Computed values

Compound	Space group	Case	Functional	Remark	Result
gas-phase ion-pair formation e⁻ + AlMe2(NMe2) → AlMe(NMe2)⁺ + CH3⁻ + e⁻	-	-	r2SCAN-D4//ωB97X-D3(BJ)	not checked against measurements	thermochemical threshold energy at 0 K 9.80 eV
aqueous-phase Ge–H bond breaking induced by OH⁻ in the GeH2(SiH3)–H cluster representing SiGe	-	3 extra explicit H2O, [etchant] = 1 M, direct route, no adduct	LC-ωPBE-D3(BJ)/SMD//B3LYP-D4	this method missed its lab check	Gibbs energy of the reactant complex relative to the separated reactants (25 °C) 29.5 kJ/mol; Gibbs energy of the intermediate relative to the separated reactants (with the bond broken and a new group on the center, 25 °C) 121.6 kJ/mol; Gibbs energy of the second transition state relative to the separated reactants (H transfer, 25 °C) 126.4 kJ/mol; Gibbs energy of the product complex relative to the separated reactants (25 °C) 26.0 kJ/mol
loss of one H atom from adsorbed CH3CN to the Cu(111) surface, leaving CH2CN* and H*	-	-	r2SCAN+rVV10//rev-vdW-DF2	not checked against measurements	reaction energy (each species adsorbed separately) 0.32 eV
amorphous In-Ga oxide (In:Ga = 3:1)	-	In atom (neighbours O at 2.08, 2.16, 2.22, 2.24 and 2.31 Å; H at 1.96 Å; nearest metal In at 3.04 Å; 1.96 Å from the defect) at an O vacancy holding one H (charge +1; as H on metal; the missing O was bonded to 3 In and 1 Ga; nearest metals In at 2.0 Å, In at 2.2 Å, In at 2.3 Å, Ga at 2.9 Å and In at 3.7 Å)	HSE06 on r2SCAN geometries	such values missed their lab check, which had only other elements; a learned potential made the glass	quadrupole coupling C_Q of ¹¹⁵In -214 MHz; field-gradient asymmetry η 0.30
fcc-Ir(111)/N/fcc-Ir(111) with an interfacial N areal density of 6.9 nm⁻²	-	lower layer first, close-packed directions parallel, aligned electrodes	RPBE	the same calculation in r2SCAN missed its lab check; an idealized interface	work of separation (at the weakest cut) 1.88 J/m²
H-covered NiAl(110) at a coverage of 26.0 H atoms/nm², starting from the clean surface	-	0.92 nm² slab cell	r2SCAN+rVV10	a rebuilt layer, which a real surface needn't reach; from a provisional projection	mean ICOHP of the intact back bonds to Ni before the modification (surface Al bonded to 2 H of the added atoms) -1.40 eV; mean ICOHP of the intact back bonds to Ni after the modification (surface Al bonded to 2 H of the added atoms) -1.29 eV
Σ51 (772)[1-10] symmetric tilt grain boundary in bcc Ta	-	-	r²SCAN	not checked against measurements	work of cleaving the perfect crystal on the boundary's planes 5.58 J/m²
Pb single atom on defective free-standing 1H-WS2 monolayer with one missing W atom	-	at the first-order saddle point of the penetration path	r2SCAN+rVV10	-	distance from the sheet's mid-plane 1.58 Å; Bader charge of Pb 1.09 e; Hirshfeld moment of Pb 0.02 μB; net spin moment 2 μB; shortest Pb-S distance 2.50 Å; deformation energy of the sheet 2.03 eV
amorphous In-Ga oxide (In:Ga = 1:5)	-	In atom (with a share of the trapped electrons; neighbours O at 2.15, 2.15, 2.28 and 2.35 Å; nearest metal In at 2.94 Å; 2.03 Å from the defect) at an O vacancy (charge 0; the missing O was bonded to 2 In and 2 Ga; nearest metals In at 2.0 Å, In at 2.0 Å, Ga at 2.1 Å, Ga at 2.5 Å and Ga at 3.1 Å)	r²SCAN	not checked against measurements; a learned potential made the glass; with the core hole its sign may differ	initial-state In 1s binding-energy shift (relative to its element's mean in the defect-free film) 0.23 eV; initial-state In 1s binding-energy shift (relative to the same atom without the defect) 0.12 eV
InMe3 adsorbed on bare β-Si3N4(0001)	-	associative (non-dissociative) adsorption at 0.67 nm⁻²	r2SCAN+rVV10	partly dissociated, with a bond stretched by over 18%; the surface is metastable, as it has a lower form; at best metastable, as a reacted form is lower in r2SCAN+rVV10	deformation energy of the surface 1.02 eV; deformation energy of the adsorbate 3.09 eV; interaction energy of the deformed adsorbate and surface -7.38 eV; nonlocal dispersion term of the adsorption energy -0.45 eV
amorphous Si40O70 cell representing SiOₓ at x = 1.75	-	reaction Si-Si + H2O → Si-OH + H-Si of one molecule with one Si-Si bond, at one 2.32 Å bond picked for a low transition state and as typical, with the attacked Si bonded to 3 O and 1 Si, and the leaving Si to 3 O and 1 Si at angles of 103°, 111° and 119° to the bond	r2SCAN+rVV10	this method missed its lab check on reaction energies; the glass is a bond-switching model; other bonds change too	reaction energy (from the free gas and the empty glass, negative if favourable) -0.48 eV
low-density amorphous InGaZnO4 (5.53 g/cm³)	-	Zn atom (bonded to 4 O and 1 H; to 4 O without the defect; 1.71 Å from the defect) at interstitial H (charge -1; as H on metal; nearest metals Zn at 1.6 Å, Zn at 1.7 Å, Zn at 2.9 Å, Zn at 3.1 Å and In at 3.3 Å)	HSE06 on r2SCAN geometries	such values missed their lab check; a learned potential made the glass; usually not the lowest form at this charge	quadrupole coupling C_Q of ⁶⁷Zn -12.8 MHz
the aqueous cleavage of the Ge-H bond of Ge(GeH3)3-H (a cluster model of germanium) by HF2⁻	-	3 further explicit waters, etchant at 1 mol/L, direct path with no adduct	LC-ωPBE-D3(BJ)/SMD//B3LYP-D4	this method missed its lab check; the change with temperature is unreliable; ωB97M-V's barriers for Ge and SiGe are far above those from measured etch rates	log10 of the Eyring rate per bond in s⁻¹ (80 °C, 1 mol/L of etchant) -9.7
amorphous In-Zn oxide (In:Zn = 1:1)	-	H atom (neighbours Zn at 1.71 Å (which has 4 O), In at 2.09 Å (5 O); nearest O at 2.23 and 2.47 Å) with the most spin in its sphere at interstitial H (charge 0; as H on metal; nearest metals Zn at 1.7 Å, In at 2.1 Å, Zn at 2.4 Å, Zn at 2.9 Å and In at 3.0 Å)	r²SCAN	a learned potential made the glass; the structure isn't a minimum in HSE06; this form is never the stable one in HSE06	isotropic ¹H hyperfine coupling 745 MHz; principal ¹H hyperfine value (smallest in size) 744 MHz; principal ¹H hyperfine value (middle in size) 745 MHz; principal ¹H hyperfine value (largest in size) 748 MHz
the reaction MoO2Cl2(g) + 3/8 (CH3)2NNH2(g) → Mo(s) + 3/4 CO2(g) + 3/8 N2(g) + 2 HCl(g) + 1/2 H2O(g)	-	-	ωB97M(2) with measured sublimation enthalpies	the same calculation in ωB97M-V missed its lab check	reaction enthalpy at 298 K 0.21 eV
wurtzite-structure AlN containing 4.17 at.% lithium and 8.33 at.% silicon relative to total cations	-	fully relaxed, single Al42Si4Li2N48 SQS	r2SCAN+rVV10	not checked against measurements	lattice constant a 3.095 Å; lattice constant c 4.954 Å
fluorinated α-Al2O3(0001), θ(F) = 15.3 nm⁻²	-	reaction Al* + 3 F* + H(Me2amd)(g) → Al vacancy + AlF2(Me2amd)(g) + HF(g) (Me2amd = N,N'-dimethylacetamidinate) at a top Al atom (originally bonded to 3 O and 3 F), 1.37 nm² slab cell	rev-vdW-DF2//r2SCAN+rVV10	r2SCAN+rVV10 missed its lab check on which materials etch	overall reaction energy per atom removed 3.65 eV
the gas-phase abstraction MoOF4 + SiCl3 → MoOF3 + SiCl3F	-	-	PW6B95-D3(BJ)//ωB97X-D3(BJ)	the same calculation in ωB97M-V missed its lab check on transition metals' reaction enthalpies	reaction enthalpy at 298 K -211.5 kJ/mol
the reaction Al(N(CH3)2)F2* → Al(N(CH3)2)F* + F* on Al-terminated RuAl(100)	-	-	harmonic transition-state theory on r2SCAN+rVV10//rev-vdW-DF2	the same calculation in rev-vdW-DF2 missed its lab check on barriers	log10 of the forward rate constant in s⁻¹ (200 °C) -1.4; log10 of the forward rate constant in s⁻¹ (300 °C) 1.0; log10 of the forward rate constant in s⁻¹ (400 °C) 2.8; log10 of the backward rate constant in s⁻¹ (300 °C, per site at unit coverages) 9.3; log10 of the reaction probability per collision from the gas (300 °C) 0.0
the aqueous cleavage of the Si-O bond of Si(OSiH3)2(OH)-OSiH3 (a cluster model of SiO2) by water	-	3 further explicit waters, in pure water, associative path	ωB97M-V/C-PCM//B3LYP-D4	this method missed its lab check; the change with temperature is unreliable	log10 of the Eyring rate per bond in s⁻¹ (80 °C, in pure water) -2.0; log10 of the Eyring rate per bond in s⁻¹ (160 °C, in pure water) -1.1
polar orthorhombic (Pca21) HfO2 with Al on 6.25% of the cation sites and compensating vacancies on 1.56% of the O sites	-	stress-free, one SQS (Hf30Al2O63), homogeneous switching, polar layers become spacers and spacers become polar	r²SCAN	not checked against measurements	energy of the reversed state relative to the start, with the dopants left in place 22.2 meV per formula unit; spontaneous polarization (half the charge switched along c) 42.3 μC/cm²
α-cristobalite SiO2 (101) with silanol number αOH = 4.9 nm⁻² (single silanols)	-	C atom (in C6H14NSi; bonded to 2 H, N and C; one of 2 alike) of the adsorbed product of the step O-H* + SiMe3(NC4H8) → O-SiMe2(NC4H8)* + CH4, θ = 0.61 nm⁻²	HSE06 ΔSCF on r2SCAN+rVV10 geometries	not checked against measurements; the product may have lower forms	core-level C 1s binding-energy shift (relative to C bonded to 2 H, N and C in gaseous SiMe3(NC4H8)) 0.10 eV
single Al atom on freestanding 1T-HfSe2 monolayer with one Se vacancy in the top Se layer	-	-	RPBE on r2SCAN+rVV10 geometries	not checked against measurements; assumes that the spin changes freely	barrier to pass through the sheet from where it lands (from above) 1.40 eV; barrier to pass through the sheet from where it lands (from below) 1.09 eV
dissociation of adsorbed SiBr2Cl into SiBr2* and Cl* on Si-terminated t-MoSi2(112) (tetragonal)	-	-	harmonic transition-state theory on optB88-vdW//rev-vdW-DF2	the same calculation in rev-vdW-DF2 missed its lab check on barriers; the saddle has no imaginary mode on a rigid slab	log10 of the forward rate constant in s⁻¹ (200 °C) 9.2; log10 of the forward rate constant in s⁻¹ (300 °C) 9.7; log10 of the forward rate constant in s⁻¹ (400 °C) 10.2; log10 of the backward rate constant in s⁻¹ (300 °C, per site at unit coverages) 6.8
wurtzite-type Al0.75Sc0.25N containing O at 6.25% of anion sites and charge-balancing cation vacancies at 2.08% of cation sites	-	zero external stress, random alloy modelled by one Al35Sc12N45O3 SQS, no domain walls	GGA-PBEsol	not checked against measurements	piezoelectric constant e33 2.15 C/m²; piezoelectric constant e31 -0.68 C/m²; piezoelectric constant e15 -0.27 C/m²; piezoelectric constant e31,f of a clamped film -1.81 C/m²
amorphous In-Ga-Zn-O (In:Ga:Zn = 5:1:6)	-	O atom (neighbours In at 2.05 Å (which has 5 O), In at 2.15 Å (5 O), In at 2.31 Å (6 O), In at 2.54 Å (6 O); 2.59 Å from the defect) at an O vacancy (charge +2; the missing O was bonded to 3 In and 1 Zn; nearest metals In at 2.4 Å, In at 2.5 Å, Zn at 2.7 Å, In at 2.9 Å and Zn at 3.1 Å), broadened by 1 eV, energy scale aligned to the experimental peak of ZnO	r2SCAN with half a core hole	such values missed their lab check; a learned potential made the glass	onset of the O K-edge absorption (where the cross-section reaches 0.25 Mb) 530.46 eV; centroid of the O K-edge absorption (over 528 to 548 eV) 537.78 eV; peak energy of the O K-edge absorption (1st of 3 peaks) 532.7 eV; peak energy of the O K-edge absorption (2nd of 3 peaks) 534.2 eV; peak energy of the O K-edge absorption (3rd of 3 peaks) 537.5 eV
2H-phase MoSe2 (P63/mmc) with 2.08% As-for-Se substitution (dopant concentration 6.7×10²⁰ cm⁻³)	-	bulk layered compound, periodic impurities in the neutral charge state, lattice vectors from r2SCAN+rVV10 before doping, SOC off	r2SCAN on r2SCAN+rVV10 geometries	the same calculation in HSE06 missed its lab check	calculated change in the band gap on doping (between the host-like band edges) -0.054 eV
dissociative electron attachment to gas-phase AuCl producing Au⁻ and Cl	-	-	PBE0-D3(BJ)//ωB97X-D3(BJ)	not checked against measurements	thermochemical threshold energy at 0 K 0.85 eV
the gas-phase reaction InCl2(acac) → InCl(acac) + Cl	-	acac: acetylacetonato	ωB97M(2)//PBE0-D3(BJ)	not checked against measurements	bond dissociation enthalpy at 298 K 389.4 kJ/mol
HZO	Pc, #7	N replacing O (N_O), polar orthorhombic phase, Hf and Zr in alternate (001) planes, charge +3, on the O site with 2 Zr at 2.04 to 2.16 Å and 1 Hf at 2.13 Å, atom: Hf with 6 O at 2.05 to 2.13 Å and 1 N at 2.19 Å, 2.2 Å from the defect	PBEsol ΔSCF on r2SCAN geometries	such values missed their lab check, which had only other elements; the frozen core may make Hf's shifts 10 to 20% too large	core-level Hf 4f binding-energy shift (relative to the perfect crystal) 0.21 eV
adsorbed N atom on NiSi(111) with mixed Ni–Si termination	-	axes b < a < c, the most weakly bound atom of an adsorbed layer of 10.4 N atoms/nm² (8 per cell), with the others left on the surface, most stable site	rev-vdW-DF2	-	largest displacement of a host atom (in the cell, from all its N atoms together) 1.05 Å; strain energy of the host lattice (in the cell, from all its N atoms together) 5.10 eV
Ni3Al4 intermetallic	Ia-3d, #230	-	rev-vdW-DF2	-	highest phonon frequency, without LO-TO splitting 402 cm-1; zero-point energy 0.045 eV/atom; vibrational entropy at 298 K per mole of formula units 171.1 J/(mol K)